Computed values

a-SiO2 functionalized with OH at 4.1 groups/nm², surface O atom (bonded to Si, and to Zr of the adsorbate; 0.4 Å below the adsorbate-free surface's top heavy atom; one of 2 alike) beside the adsorbed product of the step O-H* + O-Zr(NMe2)3* → (O)2Zr(NMe2)2* + HNMe2 (earlier: Zr(NMe2)4 binds at O-H and loses NMe2 as HNMe2), coverage 0.69 per nm²
functional: HSE06 ΔSCF on r2SCAN+rVV10 geometries
remark: its lab check passed, but had no case like this; one small patch, and a learned potential made the glass; the surface is metastable, as it has a lower form; the product may have lower forms
BE(O 1s) relative to E_vac of the surface prior to adsorption (single-line experimental calibration): 536.73 eV
O 1s binding energy shift relative to the substrate peak: -1.44 eV